Formula; Functional; Remark; Substitutional Al energy relative to the most stable Al site there [eV]; E(Al interstitial or interstitialcy) − E(most stable Al state there) [eV]
diffusion of aluminum along the Σ5 (310)[001] symmetrical tilt grain boundary in body-centered cubic molybdenum; DFT (PBEsol); the same calculation in r2SCAN missed its lab check; 0.00; 1.68